PZT 50/50 [P4/mmm, #123] was studied in mBJ, where its reciprocal of the direction-averaged inverse hole effective mass equals 0.553 m₀. fcc Xe [Fm-3m] was studied in PBEsol+D3+SOC, where its reciprocal of the direction-averaged inverse hole effective mass equals 1.306 m₀. ZnAl2Se4 [R-3m] (+1% biaxial strain in the (0001) plane) was studied in rev-vdW-DF2, where its reciprocal of the direction-averaged inverse hole effective mass equals 0.690 m₀, its E(ε) − E(0) equals 1.633 meV per atom and its mean in-plane stress σ∥ (positive = tensile) equals 1.155 GPa. C24H16S2 [P21/c] (at 0.5 GPa) was studied in LDA, where its reciprocal of the direction-averaged inverse hole effective mass equals 2.330 m₀. nitrogen dioxide [P-1, #2] was studied in LDA (remark: doubtful), where its reciprocal of the direction-averaged inverse hole effective mass equals 1.195 m₀. KRhSe2 [R-3m, #166] (-2% axial strain in the [0001] direction) was studied in mBJ, where its reciprocal of the direction-averaged inverse hole effective mass equals 1.397 m₀. CaMgMo2N6 [P1, #1] (under biaxial strain of -2% in the (010) plane) was studied in vdW-DF (remark: doubtful: the gap is so narrow that the bands may be inverted), where its reciprocal of the direction-averaged inverse hole effective mass equals 1.061 m₀. Within r2SCAN+D3(BJ), C12H10P2Te2 [P1, #1] is found to have a reciprocal of the direction-averaged inverse hole effective mass of 0.936 m₀. Within r2SCAN, Hg2Mg5S4Se3 [R3m, #160] is found to have a reciprocal of the direction-averaged inverse hole effective mass of 0.350 m₀. SnGeSSe [Pm, #6] (under +2.25% shear between [100] and [001]) was studied in r2SCAN+rVV10, where its reciprocal of the direction-averaged inverse hole effective mass equals 0.762 m₀, its E(ε) − E(0) equals 0.863 meV per atom and its shearing stress equals 0.494 GPa. CoSb2-type iridium pernitride (-1% axial strain in the [010] direction) was studied in PBEsol, where its reciprocal of the direction-averaged inverse hole effective mass equals 0.409 m₀, its E(ε) − E(0) equals 2.577 meV per atom and its uniaxial stress (tension positive) equals -8.849 GPa. Within BLYP, Cu2ZnHfS4 [Pmn2_1, #31] is found to have a reciprocal of the direction-averaged inverse hole effective mass of 1.086 m₀.